Computed values

With DFT-LDA, we obtain for Pt₂Co₃Mn₃ [#99] (-1.2% axial strain in the [110] direction) (remark: not the ground state) a density of states within about 0.2 eV of the Fermi level of 1.221 states/eV per atom, a spin polarisation near the Fermi level of -25.32 % and a largest spin moment on one atom of 3.414 μB.
Calculations on NaCl-type yttrium monoselenide (P = 1 GPa) with LDA (VWN) yield a density of states within about 0.2 eV of the Fermi level of 0.489 states/eV per atom and a mean Fermi velocity of 8.560 10⁵ m/s.